{"formula": "half-Heusler ScNiSb", "sg": "F4̄3m", "xc": "DFT-r2SCAN", "heat of formation [eV atom⁻¹]": -0.99}
{"formula": "Y2Ni2In", "sg": "P4/mbm", "case": "(100) surface, no spin", "xc": "DFT-r2SCAN", "vacuum work function [eV]": 3.05}
{"formula": "Fe₃Pd₄ (001) surface", "sg": "I4/mmm", "case": "slab: large", "xc": "DFT-r2SCAN", "meta-GGA (r2SCAN) adsorption energy for *F [eV]": 0.184}
{"formula": "La₂Ir₂Ga", "sg": "C2/c", "xc": "DFT-r2SCAN", "shear modulus of elasticity [GPa]": 26, "tensile modulus [GPa]": 71}
{"formula": "Mg₁₅ZnW₈O₄₀", "sg": "Cm", "xc": "r²SCANh", "calculated band-gap energy (incl. SOC) [eV]": 3.67, "mass density [g/cc]": 5.54, "E_compound − E_competing phases [meV/atom]": 78}
{"formula": "Ag2WS4", "sg": "I-42m", "xc": "DFT-HSE06", "calculated minimum vertical gap between the valence and conduction bands [eV]": 2.49, "calculated band-gap energy (incl. SOC) [eV]": 2.07}
{"formula": "Bi4Sb3Te", "sg": "P-3m1", "case": "(0001) surface", "xc": "DFT-r2SCAN", "adsorption energy of the undissociated CO₂ molecule with the r²SCAN meta-GGA [eV]": -0.07}
{"formula": "Dy₂Fe₁₄Al₃ (101̄1) surface", "sg": "R3̄m", "xc": "DFT-r2SCAN", "meta-GGA (r2SCAN) adsorption energy for *F [eV]": -2.336}
{"formula": "SrRh4Zn8", "sg": "I4/mmm", "case": "(100) surface", "xc": "DFT-r2SCAN", "surface formation energy [J m-2]": 1.18}
{"formula": "Heusler Co₂MnSi (110) surface", "sg": "Fm3̄m", "xc": "DFT-r2SCAN", "meta-GGA (r2SCAN) adsorption energy for *C [eV]": 1.749, "*CH₃ adsorption energy ΔE from r2SCAN [eV]": 0.21, "r²SCAN adsorption energy difference ΔE_C − ΔE_CH₃ [eV]": 1.54}
{"formula": "Hf4PdCu", "sg": "P4/mmm", "xc": "DFT-r2SCAN", "total magnetic moment per atom [μB/atom]": 0.00}
{"formula": "SrMg9Ag3", "sg": "C2/m", "case": "(13-1) surface", "xc": "DFT-r2SCAN", "surface formation energy [J m-2]": 0.85}
{"formula": "ScIrSb", "sg": "Pnma", "xc": "DFT-r2SCAN", "calculated band gap [eV]": 0.00}
{"formula": "Y₃Al₃Cr₂O₁₂", "sg": "Ia3̄d", "xc": "DFT-r2SCAN", "bulk modulus K [GPa]": 184}
{"formula": "CuSbSe", "sg": "Pnma", "xc": "DFT-r2SCAN", "bulk modulus K [GPa]": 58}
{"formula": "Cu₂HgSnSe₂S₂", "sg": "C2", "xc": "QSGW with the vertex", "lowest direct QP bandgap (QSGW incl. vertex correction) [eV]": 0.74}